HSE run on AgAs₂F₁₂ in P1̄ finished: sizes of the largest moments within atomic spheres (Ag) = 0.67 μB
HSE run on VZnO₃ in Cmcm finished: sizes of the largest moments within atomic spheres (V) = 0.72 μB
HSE run on ordered ScBr₁.₅Cl₀.₅ in C2/m finished: sizes of the largest moments within atomic spheres (Sc) = 0.55 μB
HSE run on CrFeCu₂O₄ in P3̄m1 finished: sizes of the largest moments within atomic spheres (Fe) = 4.05 μB, sizes of the largest moments within atomic spheres (Cr) = 2.50 μB, sizes of the largest moments within atomic spheres (O) = 0.28 μB